First-principles data

Q: What does PET-OMat-S (machine-learned potential) give for cubic CdAgPdHf in F-43m, #216 (remark: without LO-TO splitting)?
A: The highest optical phonon frequency at Γ is 144 1/cm.

Q: What does PBEsol give for BeHg3S4 in P-43m?
A: The hole conductivity effective mass (directional harmonic mean) is 0.865 m_e, the Hill shear modulus is 22.90 GPa, the polycrystalline Young's modulus (Hill) is 61.75 GPa, the c11 is 86.17 GPa and the c12 is 58.66 GPa.

Task: estimate the PBEsol result for tetragonal Ga3RuBa in I4mm, #107.
Answer: density of states within about 0.2 eV of the Fermi energy 0.593 states/eV per atom, Hill shear modulus 22.80 GPa, polycrystalline Young's modulus (Hill) 59.75 GPa, c11 147.8 GPa, c12 19.87 GPa and c13 33.65 GPa

Task: estimate the r2SCAN result for Mg2ScAl in P4/mmm.
Answer: lowest Γ-point phonon frequency excluding acoustic modes (imaginary reported as negative) 194.6 1/cm

Q: What does PBEsol give for trigonal Nb3TiC2P2 in P3m1, #156?
A: The volume is 13.0 Å^3/atom.

Task: estimate the PET-OMAD-S (machine-learned potential) result for rhombohedral Ga4CdSb4Te in R3m, #160 (remark: without LO-TO splitting).
Answer: highest optical phonon frequency at Γ 213 1/cm

Task: estimate the GAM result for triclinic RbCsHOCl in P1, #1 (-0.75% (001) biaxial strain).
Answer: lowest Γ-point phonon frequency excluding acoustic modes (imaginary reported as negative) 33.98 1/cm

Task: estimate the LDA result for Pb4SiGe5 in Cm (on the lattice of Sn4SiGe5).
Answer: density of states within about 0.2 eV of the Fermi energy 0.071 states/eV per atom

Task: estimate the PBEsol result for Cu2NiSiO4 in P2/m (-1.6% uniaxial strain along [001]).
Answer: lowest Γ-point phonon frequency excluding acoustic modes (imaginary reported as negative) 83.07 1/cm

Q: What does B1WC give for hexagonal VLiTe2 in P6_3/mmc, #194?
A: The theoretical lowest direct bandgap is 1.118 eV.

Task: estimate the N12 result for LaPd4Zn in F-43m.
Answer: density of states within about 0.2 eV of the Fermi energy 0.420 states/eV per atom

Task: estimate the PBEsol+U result for cubic InVF3 in Pm-3m, #221 (-2% (111) biaxial strain).
Answer: maximum local spin moment 2.724 μ_B, strain-induced change in total energy 2.659 meV per atom and mean in-plane stress σ_∥ (positive = tensile) -1.571 GPa